Computed values

Crystal & Symmetry & Theory & B0 [GPa] \\
\hline
RuHfNa3O6 & R-3c, no. 167 & r2SCAN & 68 \\